DFT results

[GGA-PBEsol] In₂RbSe₄Tl in P6̄m2, hexagonal (remark: doubtful): static dielectric constant = 20
[MVS] MgCdO2 in R3m (remark: doubtful): hole mass (harmonic mean over directions) = 0.898 m_e
[GGA-PBEsol] Pd₂V₃ in I4/mmm, tetragonal: formation energy = -0.2 eV/atom
[DFT-LDA] AgCaO₂ in C2/m, monoclinic: volume = 13 Å³/atom